DFT results

Calculations on BiIrS (P213, #198) with DFT-r2SCAN yield a V/N of 19.7 A^3/atom.